Simulation summary

According to transition-state theory on rev-vdW-DF2//r²SCAN+rVV10, the reaction Al(iBu)3 → C12H26Al* + H* (by C-H scission; Al(iBu)3 = triisobutylaluminium) at a full inhibitor layer of aniline (bound by aniline → C6H6N* + ½ H2; 5.4 per nm²) on Cu(111) (clean surface) (1.48 nm² periodic slab, gas held at 10 Pa) (remark: not checked against measurements; a surface atom is drawn up, over an unknown barrier; an unconfirmed saddle; assumes that the H is carried off; other bonds change too; with estimated vibrations) has a log10 of the net rate per site in s⁻¹, ignoring competing reactions (150 °C) of -17.9, a log10 of the net rate per site in s⁻¹, ignoring competing reactions (250 °C) of -14.9 and a log10 of the net rate per site in s⁻¹, ignoring competing reactions (350 °C) of -12.9. At the transition-state theory on r²SCAN+rVV10 level, the reaction O-[C6H11]* + HfCl4 → O-HfCl3* + [C6H11]Cl at a full inhibitor layer of 3-hexyne (bound by hexyne + H* → C6H11*; 3.1 per nm²) on H/O/TiN(111) with a full O layer on the next-layer N sites and an H:O ratio of 1:3, H sitting on O (1.62 nm² periodic slab, gas held at 10 Pa) (remark: not checked against measurements; from a constrained structure, not a true saddle; the final products' energy is unknown; with estimated vibrations) shows a log10 of the net rate per site in s⁻¹, ignoring competing reactions (150 °C) of -48.1, a log10 of the net rate per site in s⁻¹, ignoring competing reactions (250 °C) of -39.2 and a log10 of the net rate per site in s⁻¹, ignoring competing reactions (350 °C) of -33.2. According to transition-state theory on HSE06-D3(BJ)//r²SCAN+rVV10, the reaction HfCl4 → HfCl3* + Cl* at a full inhibitor layer of benzotriazole (bound by benzotriazole + OH* → C6H4N3* + H2O; 4.2 per nm²), less one molecule per cell, on amorphous HfO2 with 6.7 OH per 100 Å² of surface (1.19 nm² periodic slab, gas held at 10 Pa) (remark: not checked against measurements; from a constrained structure, not a true saddle; one patch of a glass that a learned potential made; other bonds change too; the product can fall back, so it assumes a further step that takes 1 s; the top may be a constrained point on the way into the layer; with estimated vibrations) has a log10 of the net rate per site in s⁻¹, ignoring competing reactions (150 °C) of 2.5, a log10 of the net rate per site in s⁻¹, ignoring competing reactions (250 °C) of -0.3 and a log10 of the net rate per site in s⁻¹, ignoring competing reactions (350 °C) of -2.4. At the transition-state theory on optB88-vdW//r²SCAN+rVV10 level, the reaction AlEt3 → C6H14Al* + H* (by C-H scission; AlEt3 = triethylaluminium) at a full inhibitor layer of butanethiol (bound by BuSH → C4H9S* + ½ H2; 6.1 per nm²), less one molecule per cell, on bare W(110) (1.48 nm² cell, gas at 10 Pa) (remark: not checked against measurements; assumes that the H is carried off; from a constrained structure, not a true saddle; its electronic state is in doubt; the inhibitors move aside, over an unknown barrier; the reference layer relaxed to a lower form; the top may be a constrained point on the way into the layer; with estimated vibrations) shows a log10 of the net rate per site in s⁻¹, ignoring competing reactions (150 °C) of -11.6, a log10 of the net rate per site in s⁻¹, ignoring competing reactions (250 °C) of -10.0 and a log10 of the net rate per site in s⁻¹, ignoring competing reactions (350 °C) of -8.9. According to transition-state theory on r²SCAN+rVV10, the reaction [C5H14NSi]* + Ru(EtCp)2 → EtCp* + [C5H14NSi]Ru(EtCp)* (Ru(EtCp)2 = bis(ethylcyclopentadienyl)ruthenium) at a full inhibitor layer of (dimethylamino)trimethylsilane (bound by SiMe3(NMe2) → SiC5H14N* + ½ H2; 1.9 per nm²) on Ru(0001) (clean surface) (1.57 nm² periodic slab, gas held at 10 Pa) (remark: not checked against measurements; from a constrained structure, not a true saddle; the final products' energy is unknown; with estimated vibrations) has a log10 of the net rate per site in s⁻¹, ignoring competing reactions (150 °C) of -51.2, a log10 of the net rate per site in s⁻¹, ignoring competing reactions (250 °C) of -41.7 and a log10 of the net rate per site in s⁻¹, ignoring competing reactions (350 °C) of -35.2. According to transition-state theory on ωB97M-V//r²SCAN+rVV10, the reaction O-H* + Ru(dmbd)(CO)3 → O-Ru(CO)3(dmbd·H)* (Ru(dmbd)(CO)3 = tricarbonyl(2,3-dimethylbutadiene)ruthenium) on Si(100)-(2×1):OH,H (one pair per dimer, OH confined to one side of the dimer row) (1.18 nm² periodic slab, gas held at 10 Pa) (remark: r2SCAN+rVV10 missed its lab check on sticking probabilities; the product can fall back, so it assumes a further step that takes 1 s; the saddle may be that of another motion) has a log10 of the net rate per site in s⁻¹, ignoring competing reactions (150 °C) of -12.0, a log10 of the net rate per site in s⁻¹, ignoring competing reactions (250 °C) of -11.3, a log10 of the net rate per site in s⁻¹, ignoring competing reactions (350 °C) of -11.9 and a log10 of the net rate per site in s⁻¹, ignoring competing reactions (450 °C) of -12.4. At the transition-state theory on ωB97M-V//r²SCAN+rVV10 level, the reaction [C4H9S]* + HfCl4 → Cl* + [C4H9S]HfCl3 at a full inhibitor layer of butanethiol (bound by BuSH + OH* → C4H9S* + H2O; 5.8 per nm²) on hydroxylated hexagonal La2O3(0001), with 10.0 OH per nm² (1.20 nm² cell, gas at 10 Pa) (remark: not checked against measurements; a higher saddle may lie on the way; from a constrained structure, not a true saddle; other bonds change too; the slab has a lower form; the surface has many forms, and lower ones may exist; with estimated vibrations) shows a log10 of the net rate per site in s⁻¹, ignoring competing reactions (150 °C) of -22.3, a log10 of the net rate per site in s⁻¹, ignoring competing reactions (250 °C) of -18.5 and a log10 of the net rate per site in s⁻¹, ignoring competing reactions (350 °C) of -15.9. According to transition-state theory on ωB97M-V//r²SCAN+rVV10, the reaction [C6H5N]H* + Ru(EtCp)2 → [C6H5N]Ru(EtCp)* + EtCpH (Ru(EtCp)2 = bis(ethylcyclopentadienyl)ruthenium) at a full inhibitor layer of aniline (bound by aniline → C6H6N* + H*; 1.4 per nm²), less one molecule per cell, on dehydrated surface of amorphous SiO2 bearing strained, exposed Si centers and 1.4 free OH groups per square nanometer (1.45 nm² periodic slab, gas held at 10 Pa) (remark: not checked against measurements; crowded by its periodic images; one patch of a glass that a learned potential made; the slab has a lower form; with estimated vibrations) has a log10 of the net rate per site in s⁻¹, ignoring competing reactions (150 °C) of -29.2, a log10 of the net rate per site in s⁻¹, ignoring competing reactions (250 °C) of -24.2 and a log10 of the net rate per site in s⁻¹, ignoring competing reactions (350 °C) of -20.8. At the transition-state theory on rev-vdW-DF2//r²SCAN+rVV10 level, the reaction [C4H9S]* + ZnEt2 → Et* + [C4H9S]ZnEt* (ZnEt2 = diethylzinc) at a full inhibitor layer of butanethiol (bound by BuSH → C4H9S* + ½ H2; 5.9 per nm²), less one molecule per cell, on Mo(110) (clean surface) (1.54 nm² periodic slab, gas held at 10 Pa) (remark: not checked against measurements; from a constrained structure, not a true saddle; the product can fall back, so it assumes a further step that takes 1 s; the separated products may be too high; the top may be a constrained point on the way into the layer; with estimated vibrations) shows a log10 of the net rate per site in s⁻¹, ignoring competing reactions (150 °C) of -10.4, a log10 of the net rate per site in s⁻¹, ignoring competing reactions (250 °C) of -11.0 and a log10 of the net rate per site in s⁻¹, ignoring competing reactions (350 °C) of -11.4. At the transition-state theory on optB88-vdW//r²SCAN+rVV10 level, the reaction [C6H5N]H* + Ru(EtCp)2 → [C6H5N]Ru(EtCp)* + EtCpH (Ru(EtCp)2 = bis(ethylcyclopentadienyl)ruthenium) at a full inhibitor layer of aniline (bound by aniline → C6H6N* + H*; 2.7 per nm²) on bare NiSi(010) slab cut from the Pnma cell with b as its shortest edge (1.13 nm² periodic slab, gas held at 10 Pa) (remark: not checked against measurements; from a constrained structure, not a true saddle; other bonds change too; the final products' energy is unknown; the slab has a lower form; with estimated vibrations) shows a log10 of the net rate per site in s⁻¹, ignoring competing reactions (150 °C) of -29.0, a log10 of the net rate per site in s⁻¹, ignoring competing reactions (250 °C) of -23.7 and a log10 of the net rate per site in s⁻¹, ignoring competing reactions (350 °C) of -20.1. At the transition-state theory on rev-vdW-DF2//r²SCAN+rVV10 level, the reaction Si(nPr)(OMe)3 → C6H15O3Si* + H* (by C-H scission, with the H going to the surface's N; Si(nPr)(OMe)3 = trimethoxy(propyl)silane) on pristine cubic TaN(100), distorted (1.54 nm² periodic slab, gas held at 10 Pa) (remark: this method missed its lab check on sticking probabilities; a structure isn't fully relaxed; its electronic state is in doubt; the ideal slab's distortion is peculiar to this cell; the product can fall back, so it assumes a further step that takes 1 s; with estimated vibrations) shows a log10 of the net rate per site in s⁻¹, ignoring competing reactions (150 °C) of -8.1, a log10 of the net rate per site in s⁻¹, ignoring competing reactions (250 °C) of -6.9, a log10 of the net rate per site in s⁻¹, ignoring competing reactions (350 °C) of -6.0 and a log10 of the net rate per site in s⁻¹, ignoring competing reactions (450 °C) of -5.4. At the transition-state theory on optB88-vdW//r²SCAN+rVV10 level, the reaction HfCl4 → HfCl3* + Cl* at a full inhibitor layer of (dimethylamino)trimethylsilane (bound by SiMe3(NMe2) → SiC5H14N* + ½ H2; 2.0 per nm²) on bare Rh(111) (0.99 nm² cell, gas at 10 Pa) (remark: not checked against measurements; from a constrained structure, not a true saddle; its electronic state is in doubt; r2SCAN+rVV10's magnetism here may be an artefact; the inhibitors move aside, over an unknown barrier; the product can fall back, so it assumes a further step that takes 1 s; the rate leaves out the wait in a deeper state, so may be far too fast; the top may be a constrained point on the way into the layer; with estimated vibrations) shows a log10 of the net rate per site in s⁻¹, ignoring competing reactions (150 °C) of -1.1, a log10 of the net rate per site in s⁻¹, ignoring competing reactions (250 °C) of -3.3 and a log10 of the net rate per site in s⁻¹, ignoring competing reactions (350 °C) of -4.8.